Computed values

When Mn2CuAl3 (P4/mmm) is calculated with r2SCAN, the absorption cross section per unit volume of a small sphere in water from 400 to 700 nm is 14 μm²/μm³ and the absorption cross section per unit volume of a small sphere in water from 700 to 1350 nm is 4.7 μm²/μm³.
We ran r2SCAN on La6Mg5Sb (Cmmm, no. 65) and found that its absorption cross section per unit volume of a small sphere in water from 400 to 700 nm is 21 μm²/μm³ and its absorption cross section per unit volume of a small sphere in water from 700 to 1350 nm is 4.5 μm²/μm³.
When CaTa6C3S6 (C2/m, no. 12) is calculated with r2SCAN, the absorption cross section per unit volume of a small sphere in water from 400 to 700 nm is 13 μm²/μm³ and the absorption cross section per unit volume of a small sphere in water from 700 to 1350 nm is 14 μm²/μm³.
We ran r2SCAN on YMg2Al5 (I4/mmm, no. 139) and found that its absorption cross section per unit volume of a small sphere in water from 400 to 700 nm is 8.9 μm²/μm³ and its absorption cross section per unit volume of a small sphere in water from 700 to 1350 nm is 3.3 μm²/μm³.
When ScZr5P6 (C2/m) is calculated with r2SCAN, the absorption cross section per unit volume of a small sphere in water from 400 to 700 nm is 18 μm²/μm³ and the absorption cross section per unit volume of a small sphere in water from 700 to 1350 nm is 11 μm²/μm³.
We ran r2SCAN on SrNiRuB2 (I-4m2) and found that its absorption cross section per unit volume of a small sphere in water from 400 to 700 nm is 17 μm²/μm³ and its absorption cross section per unit volume of a small sphere in water from 700 to 1350 nm is 6.4 μm²/μm³.
We ran r2SCAN on CaLaGa2 (Amm2) and found that its absorption cross section per unit volume of a small sphere in water from 400 to 700 nm is 20 μm²/μm³ and its absorption cross section per unit volume of a small sphere in water from 700 to 1350 nm is 6.1 μm²/μm³.
We ran r2SCAN+rVV10 on Sr2Eu2P2O (I4/mmm, no. 139) and found that its absorption cross section per unit volume of a small sphere in water from 400 to 700 nm is 6.6 μm²/μm³ and its absorption cross section per unit volume of a small sphere in water from 700 to 1350 nm is 6.0 μm²/μm³.
We ran r2SCAN on Mg3ZnGa4 (C2/m) and found that its absorption cross section per unit volume of a small sphere in water from 400 to 700 nm is 7.3 μm²/μm³ and its absorption cross section per unit volume of a small sphere in water from 700 to 1350 nm is 2.7 μm²/μm³.
We ran r2SCAN+rVV10 on ordered W0.25Mo0.75Te0.5SeS0.5 (P3m1, no. 156) and found that its absorption cross section per unit volume of a small sphere in water from 400 to 700 nm is 6.1 μm²/μm³ and its absorption cross section per unit volume of a small sphere in water from 700 to 1350 nm is 0.74 μm²/μm³.
We ran r2SCAN on La2PtAu3Ga4 (P-4m2, no. 115) and found that its absorption cross section per unit volume of a small sphere in water from 400 to 700 nm is 24 μm²/μm³ and its absorption cross section per unit volume of a small sphere in water from 700 to 1350 nm is 5.3 μm²/μm³.
When La3Mg5 (Im-3m, no. 229) is calculated with r2SCAN, the absorption cross section per unit volume of a small sphere in water from 400 to 700 nm is 22 μm²/μm³ and the absorption cross section per unit volume of a small sphere in water from 700 to 1350 nm is 5.4 μm²/μm³.
When Au5Sb (P4/mmm, no. 123) is calculated with r2SCAN, the absorption cross section per unit volume of a small sphere in water from 400 to 700 nm is 15 μm²/μm³ and the absorption cross section per unit volume of a small sphere in water from 700 to 1350 nm is 2.9 μm²/μm³.
When Mg4IrPt3 (P4/mmm) is calculated with r2SCAN, the absorption cross section per unit volume of a small sphere in water from 400 to 700 nm is 21 μm²/μm³ and the absorption cross section per unit volume of a small sphere in water from 700 to 1350 nm is 3.4 μm²/μm³.
We ran r2SCAN on Au5Al2Bi (Immm) and found that its absorption cross section per unit volume of a small sphere in water from 400 to 700 nm is 14 μm²/μm³ and its absorption cross section per unit volume of a small sphere in water from 700 to 1350 nm is 3.2 μm²/μm³.
When AgNi3O2F6 (P-3m1, no. 164) is calculated with r2SCAN+U, the absorption cross section per unit volume of a small sphere in water from 400 to 700 nm is 24 μm²/μm³ and the absorption cross section per unit volume of a small sphere in water from 700 to 1350 nm is 11 μm²/μm³.
We ran r2SCAN on Y3Se2S (Immm, no. 71) and found that its absorption cross section per unit volume of a small sphere in water from 400 to 700 nm is 54 μm²/μm³ and its absorption cross section per unit volume of a small sphere in water from 700 to 1350 nm is 5.0 μm²/μm³.
We ran r2SCAN on Zr2Cu3 (P4/nmm, no. 129) and found that its absorption cross section per unit volume of a small sphere in water from 400 to 700 nm is 14 μm²/μm³ and its absorption cross section per unit volume of a small sphere in water from 700 to 1350 nm is 4.5 μm²/μm³.
When Ca2Pt2In3Ge (Cm, no. 8) is calculated with r2SCAN, the absorption cross section per unit volume of a small sphere in water from 400 to 700 nm is 18 μm²/μm³ and the absorption cross section per unit volume of a small sphere in water from 700 to 1350 nm is 6.2 μm²/μm³.
We ran r2SCAN on ordered Hf0.75Zr0.25As (P3m1, no. 156) and found that its absorption cross section per unit volume of a small sphere in water from 400 to 700 nm is 18 μm²/μm³ and its absorption cross section per unit volume of a small sphere in water from 700 to 1350 nm is 5.4 μm²/μm³.
When CoRhTe6 (R-3, no. 148) is calculated with r2SCAN, the absorption cross section per unit volume of a small sphere in water from 400 to 700 nm is 11 μm²/μm³ and the absorption cross section per unit volume of a small sphere in water from 700 to 1350 nm is 3.6 μm²/μm³.
We ran r2SCAN on BaLa4Au5 (P4/mmm, no. 123) and found that its absorption cross section per unit volume of a small sphere in water from 400 to 700 nm is 35 μm²/μm³ and its absorption cross section per unit volume of a small sphere in water from 700 to 1350 nm is 7.8 μm²/μm³.
We ran r2SCAN on Zr3Zn (Pm-3n, no. 223) and found that its absorption cross section per unit volume of a small sphere in water from 400 to 700 nm is 14 μm²/μm³ and its absorption cross section per unit volume of a small sphere in water from 700 to 1350 nm is 3.4 μm²/μm³.
When MnNi3Ga2 (P4/mmm, no. 123) is calculated with r2SCAN, the absorption cross section per unit volume of a small sphere in water from 400 to 700 nm is 21 μm²/μm³ and the absorption cross section per unit volume of a small sphere in water from 700 to 1350 nm is 6.3 μm²/μm³.
When Ce6Mg23As (Fm-3m) is calculated with r2SCAN, the absorption cross section per unit volume of a small sphere in water from 400 to 700 nm is 18 μm²/μm³ and the absorption cross section per unit volume of a small sphere in water from 700 to 1350 nm is 4.3 μm²/μm³.
When ordered Ta0.5Nb0.5W0.5Mo1.5 (P2_1/m, no. 11) is calculated with r2SCAN, the absorption cross section per unit volume of a small sphere in water from 400 to 700 nm is 11 μm²/μm³ and the absorption cross section per unit volume of a small sphere in water from 700 to 1350 nm is 3.9 μm²/μm³.
When Sr2Pd3ZnGa4 (P-4m2) is calculated with r2SCAN, the absorption cross section per unit volume of a small sphere in water from 400 to 700 nm is 30 μm²/μm³ and the absorption cross section per unit volume of a small sphere in water from 700 to 1350 nm is 4.0 μm²/μm³.
When Sr2BiSb2 (Immm, no. 71) is calculated with r2SCAN+rVV10, the absorption cross section per unit volume of a small sphere in water from 400 to 700 nm is 11 μm²/μm³ and the absorption cross section per unit volume of a small sphere in water from 700 to 1350 nm is 3.9 μm²/μm³.
When Au2ZnAl (Cm, no. 8) is calculated with r2SCAN, the absorption cross section per unit volume of a small sphere in water from 400 to 700 nm is 13 μm²/μm³ and the absorption cross section per unit volume of a small sphere in water from 700 to 1350 nm is 2.8 μm²/μm³.
When Ta2NiSi2 (C2/m, no. 12) is calculated with r2SCAN, the absorption cross section per unit volume of a small sphere in water from 400 to 700 nm is 12 μm²/μm³ and the absorption cross section per unit volume of a small sphere in water from 700 to 1350 nm is 4.6 μm²/μm³.
We ran r2SCAN on LaPt3Sn (P4mm, no. 99) and found that its absorption cross section per unit volume of a small sphere in water from 400 to 700 nm is 15 μm²/μm³ and its absorption cross section per unit volume of a small sphere in water from 700 to 1350 nm is 4.6 μm²/μm³.
We ran r2SCAN on Na2Ba3Pd (Cmmm) and found that its absorption cross section per unit volume of a small sphere in water from 400 to 700 nm is 56 μm²/μm³ and its absorption cross section per unit volume of a small sphere in water from 700 to 1350 nm is 8.0 μm²/μm³.